Simulation summary

ScPdGaAl4 in #123; r2SCAN; formation energy -0.55 eV per atom
Sc2S3 in #62; HSE06; formation energy -2.04 eV per atom; vs experiment: Sc2S3 (Fddd): formation enthalpy = -1171.5 kJ/mol (298 K)
Ti2SiC in #160; LDA (remark: doubtful: it includes the strain energy of another functional's geometry); formation energy -0.84 eV per atom
TlCdInI5Br in #1; PBEsol; formation energy -0.76 eV per atom
Nb4Ti3Mo2 in #164; MACE-MPA-0 (machine-learned potential); formation energy -0.04 eV per atom
Pt2CdGa in #123; r2SCAN; formation energy -0.54 eV per atom
CsAg2TlCl4 in #10; LDA (remark: doubtful: it relaxed to a cell whose proportions differ from the given one's by over 8%); formation energy -1.01 eV per atom
AgBiOSe in P4/nmm; r2SCAN+D3(BJ); formation energy -0.74 eV per atom
YLuNb2O8 in #82; LAK (remark: doubtful: it includes the strain energy of another functional's geometry); formation energy -3.56 eV per atom
MgTlBiCl6 in #149; rVV10+SOC (remark: doubtful: it relaxed to a cell whose proportions differ from the given one's by over 8%); formation energy -1.42 eV per atom
Rh2CuTi3 in Cmmm; PBEsol; formation energy -0.54 eV per atom
HfAg2Au in #139; MACE-MPA-0 (machine-learned potential); formation energy -0.14 eV per atom
Pd4Ag3Au in #166; r2SCAN; formation energy -0.09 eV per atom
TiSiO4 in Cmmm; LDA (remark: doubtful: it includes the strain energy of another functional's geometry); formation energy -3.17 eV per atom
GaAl2N2P in #119; HSE06 (remark: doubtful: it includes the strain energy of another functional's geometry); formation energy -0.68 eV per atom
Ag2Te2S in #12; HSE06; formation energy -0.01 eV per atom
AlGaTe2 in Cm; r2SCAN+D3(BJ); formation energy -0.44 eV per atom
Sc3SiN in #127; MACE-MPA-0 (machine-learned potential); formation energy -1.19 eV per atom
SrAl2B2O7 in #155; PBEsol; formation energy -2.91 eV per atom
Al5GaTe6 in Cm; r2SCAN+D3(BJ); formation energy -0.43 eV per atom
Lu2ZrInO in P4/mmm; PBEsol; formation energy -1.33 eV per atom
Pb5S2SeTe2 in C2/m; r2SCAN; formation energy -0.59 eV per atom
Al2In in C2/m; HSE06; formation energy 0.15 eV per atom
Ti4Pt4PbSi3 in #121; AM05 (remark: doubtful: it includes the strain energy of another functional's geometry); formation energy -0.82 eV per atom
HIrSSe in R3m; MACE-MPA-0 (machine-learned potential); formation energy -0.29 eV per atom
Nb2O2I3Br in #1; HSE06+D3(BJ); formation energy -1.64 eV per atom
MgY2Zn in #123; vdW-DF2; formation energy -0.25 eV per atom
MgV2Ga4 in #139; HSE06; formation energy -0.24 eV per atom
ZrNiCu in #107; PBEsol; formation energy -0.30 eV per atom
Y4ZnSi3 in #123; rSCAN (remark: doubtful: it includes the strain energy of another functional's geometry); formation energy -0.51 eV per atom
Cu4ZnGe2 in P4/mmm; HSE06 (remark: doubtful: it includes the strain energy of another functional's geometry); formation energy 0.05 eV per atom
Rb2TeF4Br2 in #139; HSE06; formation energy -2.06 eV per atom